With r²SCAN, we obtain for trigonal Y2TeO6 (P321, no. 150) an occupation n_2p per O atom of 5.0 and an O 2p-band center vs. VBM (occupied states) of -1.89 eV. Calculations on rhombohedral TlIrF6 (R-3m, no. 166) with r²SCAN shifted to the HSE06 gap yield a calculated absorption onset energy minus bandgap of 0.11 eV, a photon energy at which the direct absorption coefficient reaches 10 μm⁻¹ of 1.76 eV, a direct-transition absorption coefficient α(589 nm) of 0.38 per μm and a maximum theoretical PV efficiency for a 0.5-micrometer-thick absorber (direct absorption only) of 19.9 %. With r²SCAN, we obtain for La6CoZn2 (P-62m) an EFG V_zz (Co) of 5.71 ×10²¹ V/m², a Co-site field-gradient asymmetry parameter of 0.00, an absolute value of the nuclear quadrupole coupling constant of cobalt of 58.0 MHz, a highest NQR transition frequency for Co of 12.4 MHz, an EFG V_zz (Zn) of 3.67 ×10²¹ V/m² and a Zn-site field-gradient asymmetry parameter of 0.00. Calculations on hexagonal Y3Mg3RhPtCu (P-6, no. 174) with r²SCAN yield a bulk modulus of 80 GPa.